β-tellurium dioxide (space group Pbca), temperature: 300, bands: hse06, carriers: holes, doping: 19 by strained cells' levels (r2SCAN, without spin-orbit coupling) → holes' deformation potential 1.5 eV
wurtzite ZnS (space group P63mc), temperature: 300, bands: hse06, carriers: holes, doping: 19 by strained cells' levels (r2SCAN, without spin-orbit coupling) → holes' deformation potential 1.9 eV
SrCu2O2 (space group I41/amd), temperature: 300, bands: hse06, carriers: holes, doping: 19 by strained cells' levels (r2SCAN, without spin-orbit coupling) → holes' deformation potential 0.9 eV
β-beryllia, temperature: 300, bands: hse06, carriers: holes, doping: 19 by strained cells' levels (r2SCAN, without spin-orbit coupling) → holes' deformation potential 1.4 eV
thallium tellurite (space group P3), temperature: 300, carriers: holes, doping: 19 by r²SCAN → holes' deformation potential 1.9 eV, electronic permittivity, as AMSET was given it 5.2
corundum-type Mg4Ta2O9 (space group P-3c1), temperature: 300, bands: hse06, carriers: holes, doping: 19 by strained cells' levels (r2SCAN, without spin-orbit coupling) → holes' deformation potential 2.5 eV
ZnBeS2 (space group I-42d), temperature: 300, bands: hse06, carriers: holes, doping: 19 by strained cells' levels (r2SCAN, without spin-orbit coupling) → holes' deformation potential 1.4 eV
BPN2 (space group Pmn2_1), temperature: 300, bands: hse06, carriers: holes, doping: 19 by strained cells' levels (r2SCAN, without spin-orbit coupling) → holes' deformation potential 3.2 eV